Crystal & Case & Functional & Remark & Result \\
\hline
amorphous Zr54La46 oxynitride with 11% N & - & r2SCAN+rVV10 & a learned potential made the glass & κ$_{min}$ (Cahill-Pohl, 300 K) 0.85 W/(m K); Cahill-Pohl lower limit to the thermal conductivity at high T 0.94 W/(m K); longitudinal sound velocity 5.01 km/s; transverse elastic wave velocity 2.57 km/s \\
a-Hf-Al-Zr-O (cation ratio Hf:Al:Zr = 52:32:16) & - & r2SCAN+rVV10 & a learned potential made the glass; this method failed its lab check; its conductivities tend to be low & κ$_{AF}$(600 K) 1.04 W/(m K) \\
a-Si:H (9 at.% H, mass density 2.364 g cm⁻³) & - & r2SCAN+rVV10 & a learned potential made the glass & κ$_{min}$ (Cahill-Pohl, 300 K) 1.1 W/(m K); Cahill-Pohl lower limit to the thermal conductivity at high T 1.3 W/(m K); longitudinal sound velocity 7.71 km/s; transverse elastic wave velocity 4.32 km/s \\
amorphous Si53Zn38B9 oxide & - & r2SCAN+rVV10 & a learned potential made the glass & harmonic c$_V$ at 100 K 0.261 kJ/(kg K); harmonic c$_V$ at 150 K 0.383 kJ/(kg K); harmonic c$_V$ at 200 K 0.482 kJ/(kg K); harmonic c$_V$ at 250 K 0.562 kJ/(kg K); harmonic c$_V$ at 300 K 0.629 kJ/(kg K); harmonic c$_V$ at 400 K 0.727 kJ/(kg K) \\
amorphous gallium-germanium-sulfur (16 at.% Ga, 50 at.% Ge and 34 at.% S) & - & r2SCAN+rVV10 & a learned potential made the glass; this method failed its lab check; its conductivities tend to be low & κ$_{AF}$(600 K) 0.327 W/(m K) \\
a-Hf-Si-Nb-O (cation ratio Hf:Si:Nb = 58:25:17) & - & r2SCAN+rVV10 & a learned potential made the glass & mass density (ρ) 6.53 g cm⁻³ \\
cobalt-niobium metallic glass (82 at.% Co and 18 at.% Nb) & - & r²SCAN & a learned potential made the glass & harmonic c$_V$ at 100 K 0.219 kJ/(kg K); harmonic c$_V$ at 150 K 0.291 kJ/(kg K); harmonic c$_V$ at 200 K 0.326 kJ/(kg K); harmonic c$_V$ at 250 K 0.345 kJ/(kg K); harmonic c$_V$ at 300 K 0.356 kJ/(kg K); harmonic c$_V$ at 400 K 0.367 kJ/(kg K) \\
a-Ga$_2$O$_3$ & silver in an interstitial position (Ag$_\text{i}$), site-averaged & HSE & this method failed its lab check; a learned potential made the glass; only 3 of 6 sites gave a value & (-1/+1) transition level above the valence band 3.72 eV; (-1/+1) transition level below the conduction band 0.01 eV \\
a-Al-La-Hf-Zr-O (cation ratio Al:La:Hf:Zr = 38:31:24:7) & - & r2SCAN+rVV10 & a learned potential made the glass & optical relative permittivity ε$_{opt}$ 3.86; ε(0) 18.7 \\
amorphous Al56Hf33Si11 oxynitride with 50% N & - & r2SCAN+rVV10 & a learned potential made the glass & harmonic c$_V$ at 100 K 0.139 kJ/(kg K); harmonic c$_V$ at 150 K 0.223 kJ/(kg K); harmonic c$_V$ at 200 K 0.297 kJ/(kg K); harmonic c$_V$ at 250 K 0.358 kJ/(kg K); harmonic c$_V$ at 300 K 0.406 kJ/(kg K); harmonic c$_V$ at 400 K 0.472 kJ/(kg K) \\
amorphous HfO2 & Si on Hf's site, mean over sites & HSE & this method missed its lab check; a learned potential made the glass & E$_t$ − E$_V$, vertical transition +1 → 0 2.72 eV; vertical (Franck–Condon) +1 → 0 transition level below the CBM 2.83 eV; E$_t$ − E$_V$, vertical transition -2 → -1 2.30 eV; vertical (Franck–Condon) -2 → -1 transition level below the CBM 3.33 eV \\
a-SiC$_{3.545}$ (mass density 2.014 g cm⁻³) & - & r2SCAN+rVV10 & a learned potential made the glass & harmonic c$_V$ at 100 K 0.202 kJ/(kg K); harmonic c$_V$ at 150 K 0.370 kJ/(kg K); harmonic c$_V$ at 200 K 0.530 kJ/(kg K); harmonic c$_V$ at 250 K 0.671 kJ/(kg K); harmonic c$_V$ at 300 K 0.795 kJ/(kg K); harmonic c$_V$ at 400 K 0.991 kJ/(kg K) \\
amorphous germanium-antimony-tellurium (36 at.% Ge, 32 at.% Sb and 32 at.% Te) & - & r2SCAN+rVV10 & a learned potential made the glass; this method failed its lab check; its conductivities tend to be low & Allen–Feldman (AF) thermal conductivity at T = 300 K 0.160 W/(m K); α(300 K) 0.124 mm²/s \\
a-Ta-Zr-Hf-Si-O (cation ratio Ta:Zr:Hf:Si = 32:31:25:12) & - & r2SCAN+rVV10 & a learned potential made the glass & optical relative permittivity ε$_{opt}$ 4.01; ε(0) 17.1 \\
a-In-Ga-Zn-Si-O (cation ratio In:Ga:Zn:Si = 55:17:17:11) & - & r2SCAN+rVV10 & a learned potential made the glass & harmonic c$_V$ at 500 K 0.487 kJ/(kg K); harmonic c$_V$ at 600 K 0.503 kJ/(kg K) \\
iron-cobalt-boron metallic glass (39 at.% Fe, 31 at.% Co and 30 at.% B) & - & r²SCAN & a learned potential made the glass & mass density (ρ) 7.531 g cm⁻³; average number of nearest neighbors per atom 11.985; mean bond distance 2.384 Å; E$_{form}$ -0.030 eV/atom \\
a-(Hf$_{0.91}$Si$_{0.09}$)O$_2$ & - & r2SCAN with HSE06's shift & a learned potential made the glass & calculated optical band gap (Tauc) 5.614 eV; n (λ = 633 nm) 2.037 \\
a-Si$_{27.4}$Al$_{10.5}$Ca$_{2.4}$O$_{32.8}$N$_{26.8}$ & - & r2SCAN+rVV10 & a learned potential made the glass & κ$_{min}$ (Cahill-Pohl, 300 K) 1.4 W/(m K); Cahill-Pohl lower limit to the thermal conductivity at high T 1.9 W/(m K); longitudinal sound velocity 8.17 km/s; transverse elastic wave velocity 4.62 km/s \\
amorphous germanium-antimony-sulfur (38 at.% Ge, 19 at.% Sb and 43 at.% S) & - & r2SCAN+rVV10 & a learned potential made the glass; this method failed its lab check; its conductivities tend to be low & Allen–Feldman (AF) thermal conductivity at T = 300 K 0.208 W/(m K); α(300 K) 0.138 mm²/s \\
a-Bi-Pb-O (cation ratio Bi:Pb = 66:34) & - & r2SCAN+rVV10 & a learned potential made the glass; the cells have voids; this method failed its lab check; its conductivities tend to be low & Allen–Feldman (AF) thermal conductivity at T = 300 K 0.371 W/(m K); α(300 K) 0.209 mm²/s \\
a-AlN & substitutional scandium impurity at the aluminum site (Sc$_\text{Al}$) & HSE & this method missed its lab check in oxides; a learned potential made the glass; only 2 of 6 sites gave a value & standard deviation over sites of the vertical charge transition level above the VBM, charge -1 to 0 0.49 eV \\
amorphous Si4O5N2 & W on Si's site, mean over sites & HSE & this method missed its lab check in oxides; a learned potential made the glass; HSE06 spreads holes too much in silica; often inside a band & E$_t$ − E$_V$, vertical transition +1 → +2 -0.69 eV; vertical (Franck–Condon) +1 → +2 transition level below the CBM 6.14 eV \\
a-Ta-Ti-Hf-O (cation ratio Ta:Ti:Hf = 61:28:11) & - & r2SCAN+rVV10 & a learned potential made the glass; this method failed its lab check; its conductivities tend to be low & κ$_{AF}$(100 K) 0.358 W/(m K); κ$_{AF}$(150 K) 0.492 W/(m K); κ$_{AF}$(200 K) 0.593 W/(m K); κ$_{AF}$(250 K) 0.669 W/(m K); κ$_{AF}$(400 K) 0.800 W/(m K); κ$_{AF}$(500 K) 0.843 W/(m K) \\
a-IWO (In:W = 80:20) & - & r2SCAN+rVV10 & a learned potential made the glass & mass density (ρ) 6.84 g cm⁻³ \\